Simulation summary

Si(100)-(2×1) with coadsorbed OH and H (one pair per dimer, all OH along one edge of the dimer row), band of the bend of OH bonded to Si (mixed with the motion of the slab's own bonds; 2 modes per cell) at the reacting site before the step O-H* + Hf(NEtMe)4 → O-Hf(NEtMe)3* + HNEtMe, A$_{cell}$ = 1.2 nm² by rev-vdW-DF2 → mean harmonic wavenumber weighted by IR intensity 889 1/cm
bare α-quartz SiO2(0001), closed by siloxane bridges, band of the Si-O stretch of O bonded to Hf and Si (mixed with the motion of the slab's own bonds; one mode per cell) at the reacting site after the step HfCl4 → HfCl3* + Cl*, A$_{cell}$ = 1.4 nm² by r2SCAN+rVV10 (remark: such values missed their lab check in r2SCAN+rVV10; the product may have lower forms) → harmonic vibrational frequency 1014 1/cm